Calculated properties

At the r2SCAN+rVV10 level, the reaction N-H* + HfCp(NMe2)3 → N-Hf(C5H5)(NMe2)2* + HNMe2 (HfCp(NMe2)3 = (cyclopentadienyl)tris(dimethylamido)hafnium) at a full inhibitor layer of butanal (bound by butanal → C4H8O*; 0.9 per nm²) on amorphous Si$_3$N$_4$ with 4.3×10¹⁴ cm⁻² NH$_2$ and 4.3×10¹⁴ cm⁻² NH (1.16 nm² periodic slab model) (remark: one patch of a glass that a learned potential made; the slab has a lower form) shows a reacting H-N distance at the transition state (shorter of two) of 1.26 Å, a reacting H-N distance at the transition state (longer of two) of 1.34 Å, a reacting Hf-N distance at the transition state (shorter of two) of 2.25 Å and a reacting Hf-N distance at the transition state (longer of two) of 2.60 Å.